Crystal & Space group & Case & Theory & E_surf [J m⁻²] \\
\hline
InAl2NP2 & Imm2 & (100) surface plane, 9.4 Å film & HSE06 & 0.96 \\
Zr2PdGa & P4/mmm & (110) surface plane, 6.4 Å film & PET-OMat-S (machine-learned potential) & 1.36 \\